## ligand-dissociation step Mo(cyclo[CCHCHCHCH])(CH2CHCH2)(CO)2* ⟶ Mo(CH2CHCH2)(CO)2* + cyclo[CCHCHCHCH]* at the Mo(110) surface
harmonic transition-state theory on r2SCAN+rVV10//rev-vdW-DF2 results
remark: the same calculation in rev-vdW-DF2 missed its lab check on barriers; an adsorbate's ring lies on the surface, and has nearly left its metal
log10 of the forward rate constant in s⁻¹ (200 °C): 8.2
log10 of the forward rate constant in s⁻¹ (300 °C): 9.0
log10 of the forward rate constant in s⁻¹ (400 °C): 9.6

## H interstitial near the SiO2/GaN(1-100) interface, 2.1 Å into the amorphous SiO2 from interface 1, bonded to 1 O at charge +1, bonded to 1 Ga at charge -1
HISS results
remark: one site in one model; a metastable level in HSE06; the H stays a proton, with its electrons on the stack's own atoms; the same calculation in HSE06 missed its lab check
transition level above valence band of GaN (+1/0): 3.95 eV

## MgZnO2 (Pmc2₁) with 6.25% H substitution for O (2.6×10²¹ cm⁻³), ordered alloy, periodic array of neutral dopants, site beside 2 Mg and 2 Zn, at the undoped r2SCAN lattice, site symmetry m, no spin-orbit coupling
LAK on r2SCAN geometries results
remark: the same calculation in HSE06 missed its lab check; another form is close in energy, and other methods may prefer it; the Fermi level is uncertain
Fermi level above the valence band edge: 4.428 eV
rise of the absorption edge: 1.599 eV

## a-InGaZnO (In:Ga:Zn = 1:3:6), O atom (bonded to 1 Ga and 3 Zn; 2.68 Å from the defect) at interstitial H (charge +1; as a hydroxyl; nearest metals Zn at 2.3 Å, Zn at 2.4 Å, Zn at 2.5 Å, Ga at 2.8 Å and Zn at 2.8 Å)
r2SCAN results
remark: not checked against measurements; a learned potential made the glass; without the cell's charged background, about 0.2 eV higher per unit of positive charge; with the core hole its sign may differ
initial-state O 1s binding-energy shift (relative to its element's mean in the defect-free film): 0.35 eV
initial-state O 1s binding-energy shift (relative to the same atom without the defect): 0.28 eV

## Rh(Me-amd)(CO)2 + SiH2Cl2 → RhH(Me-amd)(SiHCl2)(CO)2 (oxidative addition, gas phase), Me-amd: N,N'-dimethylacetamidinate
transition-state theory with Eckart tunneling on ωB97M-V//ωB97X-D3(BJ) results
remark: this method missed its lab check on rates; may be far slower at low pressure
log10 of the rate constant in cm³ molecule⁻¹ s⁻¹ (100 °C, high-pressure limit): -20.1
log10 of the rate constant in cm³ molecule⁻¹ s⁻¹ (200 °C, high-pressure limit): -19.2
log10 of the rate constant in cm³ molecule⁻¹ s⁻¹ (300 °C, high-pressure limit): -18.5
log10 of the rate constant in cm³ molecule⁻¹ s⁻¹ (400 °C, high-pressure limit): -18.0

## CuI adsorbed on Al-terminated θ-CuAl2(001) precovered with 21.9 Cu per nm², 1.46 nm² cell
rev-vdW-DF2 results
remark: the surface itself rearranges; the layer rearranges into a lower form than its reference; an adsorbed state may be short-lived; it may split as it lands; the layer has a lower arrangement that the search missed; the layer is metastable
net Bader charge on the adsorbate: -0.31 e
work function change on adsorption: -0.03 eV
highest harmonic wavenumber of the adsorbate: 164 cm-1

## reaction Rh(EtCp)(cod)* → Rh(cyclo[C(CHCH3)CHCHCHCH])(cod)* + H* on Rh(111) precovered with 5.7 CO per nm², 1.57 nm² cell, cod: 1,5-cyclooctadiene
harmonic transition-state theory on rev-vdW-DF2 results
remark: this method missed its lab check on clean surfaces' barriers; any barrier to entering the layer is left out; may be too fast, as any rise to the separated fragments isn't counted
log10 of the reaction probability per collision from the gas (300 °C, if the layer doesn't block it): 0.0

## IGZO, recoil event initiated on the oxygen sublattice, layered, Ga/Zn-ordered structure, axes b < a < c, bonded to 1 Ga and 3 In, 182-atom cell at 0 K, kicked along [-0.05 1 0.05], 39° from pointing at a bonded neighbour, on a line that passes 0.5 Å from the O atom 3.3 Å ahead, one trajectory after a recoil of 15.7 eV
HSE06 on r2SCAN geometries results
remark: not checked against measurements; may depend on the k-points and the cell's size
energy stored in the relaxed damage: 6.33 eV

## Q³ α-cristobalite SiO2(101) surface (4.9 SiOH nm⁻²), band of the bend of CH bonded to two C and Mg (the 4th highest in wavenumber of 4 such; 3 modes per cell) at the reacting site after the step O-SiMe3* + MgCp2 → O-Mg(C5H5)* + Si(C5H5)Me3 (earlier: SiMe3(NMe2) binds at O-H and loses NMe2 as HNMe2), 1.6 nm² cell
r2SCAN+rVV10 results
remark: such values missed their lab check in r2SCAN+rVV10; the product may have lower forms
harmonic wavenumber (intensity-weighted mean): 787 cm-1
harmonic wavenumber with D in place of H: 612 cm-1

## antimony interstitial in amorphous SiBCN with 8% hydrogen, charge -1, Fermi level at mid-gap, mean over cells' lowest sites
HSE06 on r2SCAN geometries results
remark: not checked against measurements; the glass is a bond-switching model; the guest binds to a flaw of the glass in some cells; the glass settled further in some cells; charge or spin leaves the guest in some cells; an electronic state is unsure
solution energy (against a free Sb atom): -0.70 eV

## amorphous oxide of Ga and Zn in the atomic ratio 1:1, Zn atom (bonded to 4 O; 2.87 Å from the defect) at interstitial H (charge -1; as a hydroxyl; nearest metals Zn at 2.3 Å, Zn at 2.5 Å, Zn at 2.6 Å, Zn at 2.6 Å and Ga at 2.8 Å)
r2SCAN results
remark: not checked against measurements; a learned potential made the glass; metals trap two of the electrons; without the cell's charged background, about 0.2 eV higher per unit of positive charge; with the core hole its sign may differ
initial-state Zn 1s binding-energy shift (relative to its element's mean in the defect-free film): -0.11 eV
initial-state Zn 1s binding-energy shift (relative to the same atom without the defect): -0.01 eV

## Nb4 cluster on freestanding monolayer MoS2 with one in 16 top S atoms missing, unreacted with the surface
r2SCAN+rVV10 results
remark: this method missed its lab check; rests on an intact structure that is metastable against reacting with the surface; the flat form isn't level
energy of the heaped or upright form less the flat-lying form: 0.75 eV

## five-coordinate site of ScF3(100), reaction Sc* + DME(g) → Sc(DME)* (DME = 1,2-dimethoxyethane) at a top Sc atom (originally bonded to 5 F), 1.62 nm² cell
rev-vdW-DF2//r2SCAN+rVV10 results
remark: not checked against measurements; includes a rearrangement of the surface
reaction energy of the ligand's uptake: -1.80 eV

## monoclinic HfO2(-111) hydroxylated to 2.3 terminal OH/nm² and 2.3 bridging OH/nm², reaction O-H* + O-SiCl3* → (O)2SiCl2* + HCl (later ligand exchange; following O-H* + SiCl4 → O-SiCl3* + HCl; the grafted Si is bonded to two O of the surface), 1.31 nm² cell
rev-vdW-DF2//r2SCAN+rVV10 results
remark: r2SCAN+rVV10 missed its lab check on barriers; other bonds change too; the forward barrier counts from a state in which a bond has already changed; the path ends above the lowest product, and the step's own rise may be far lower; the saddle may be that of another motion
overall barrier (largest rise from any state to a later one, desorption included): 1.42 eV

## hexagonal boron nitride, Mg–H defect pair (Mg_{B}–H_{i}), at the measured lattice, charge 0, atom: N with 2 B at 1.39 to 1.40 Å and 1 Mg at 1.91 Å, 1.6 Å from the defect
PBEsol ΔSCF on r2SCAN geometries results
remark: such values missed their lab check
core-level N 1s binding-energy shift (relative to the perfect crystal): -2.13 eV

## amorphous oxide of In and Ga in the atomic ratio 1:5, O atom (bonded to 3 Ga at 1.86 to 1.91 Å), defect-free, quenched sample 5
HSE06 on r2SCAN geometries results
remark: such values missed their lab check; a learned potential made the glass
quadrupole coupling C_Q of ¹⁷O: 5.70 MHz

## 4H-silicon carbide, Sc-on-C substitution, 4H polytype, hexagonal (h) C site, charge +3, 2 unpaired electrons, Sc relaxed off the site, like an interstitial beside a vacancy, no free-carrier scattering, 1e20 defects/cm³, 300 K, relaxation-time approximation
PBEsol (partly with r2SCAN force constants) + T-matrix and Boltzmann transport results
remark: the same calculation in r2SCAN missed its lab check on dopants that give free carriers; the defect's scattering is probably a little low; leaves out scattering by the defect's spin or reorientation; from a small supercell, whose images affect the defect strongly
phonon frequency (below which 50% of the heat is carried): 2.0 THz
phonon mean free path (below which 50% of the heat is carried): 2100 nm

## a-InGaZnO (In:Ga:Zn = 2:3:1), Zn atom (with a share of the trapped electrons; neighbours O at 1.94, 1.99 and 2.00 Å; nearest metal In at 2.82 Å; 3.69 Å from the defect) at interstitial H (charge -1; as a hydroxyl; nearest metals Ga at 2.5 Å, In at 2.7 Å, In at 2.8 Å, In at 3.0 Å and Ga at 3.0 Å)
r2SCAN results
remark: not checked against measurements; a learned potential made the glass; it may ionize in a larger cell; metals trap two of the electrons, and in HSE06 such forms are almost never as stable as charge +1; without the cell's charged background, about 0.2 eV higher per unit of positive charge; with the core hole its sign may differ
initial-state Zn 1s binding-energy shift (relative to its element's mean in the defect-free film): 0.32 eV
initial-state Zn 1s binding-energy shift (relative to the same atom without the defect): 0.77 eV

## Ir atom dissolved interstitially in amorphous SrTiO3, charge +1, Fermi level at mid-gap, mean over cells' lowest sites
PBEsol on r2SCAN geometries results
remark: not checked against measurements; a learned potential made the glass
solution energy (against bulk Ir): 2.18 eV
solution energy (against a free Ir atom): -6.19 eV

## nickel monosilicide in Pnma, no. 62, free-standing (100) slab, 1.28 nm thick,, 20 atomic layers, both faces Si-terminated and cut 0.87 Å above the next Ni layer, with 5.4 O atoms/nm² adsorbed in an ordered layer on the top face, 300 K, current along [001]
r2SCAN results
remark: not checked against measurements
ballistic conductance per width: 5.21 G₀/nm
ballistic conductance per cross-sectional area: 0.315 ×10¹⁵ S/m²
ratio to the bulk's ballistic conductance per area: 0.628
ratio to the bulk's conductivity (at the same constant relaxation time): 0.333
ratio to the clean film's ballistic conductance (along the same crystal direction): 0.826

## interstitial H near the Al2O3/In-terminated InP(001) interface, 0.7 Å into the amorphous Al2O3 from interface 2, the lower cation-terminated (001) face of InP against Al2O3, bonded to 1 O at charge +1, bonded to 1 In at charge -1, Fermi level at the VBM of InP, against H2 molecules
HISS results
remark: one site in one model; the H stays a proton, with its electrons on the stack's own atoms; not checked against measurements
formation energy (charge 0): 0.97 eV

## a-InGaZnO (In:Ga:Zn = 4:1:1), In atom (bonded to 5 O; to 4 O without the defect; 3.33 Å from the defect) at an O vacancy (charge +2; the missing O was bonded to 4 In; nearest metals In at 2.0 Å, In at 2.3 Å, In at 2.5 Å, In at 2.6 Å and In at 3.1 Å)
r2SCAN results
remark: not checked against measurements; a learned potential made the glass; includes a lasting rearrangement of the glass; without the cell's charged background, about 0.2 eV higher per unit of positive charge; with the core hole its sign may differ
initial-state In 1s binding-energy shift (relative to its element's mean in the defect-free film): -0.23 eV
initial-state In 1s binding-energy shift (relative to the same atom without the defect): 0.04 eV

## amorphous oxide of In and Ga in the atomic ratio 3:1, O atom (bonded to 2 In and 1 Ga; 3.26 Å from the defect) at an O vacancy (charge +2; the missing O was bonded to 2 In and 1 Ga; nearest metals Ga at 2.1 Å, In at 2.5 Å, In at 2.7 Å, In at 3.1 Å and In at 3.2 Å)
r2SCAN results
remark: such values missed their lab check; a learned potential made the glass
quadrupole coupling C_Q of ¹⁷O: 4.95 MHz
field-gradient asymmetry η: 0.69

## amorphous oxide of In and Ga in the atomic ratio 1:2, O atom (bonded to 1 In and 2 Ga; 3.22 Å from the defect) at an O vacancy (charge +2; the missing O was bonded to 1 In and 2 Ga; nearest metals In at 2.1 Å, Ga at 2.2 Å, Ga at 2.4 Å, Ga at 3.0 Å and Ga at 3.7 Å)
LAK on r2SCAN geometries results
remark: such values missed their lab check; a learned potential made the glass; includes a lasting rearrangement of the glass
quadrupole coupling C_Q of ¹⁷O: 4.25 MHz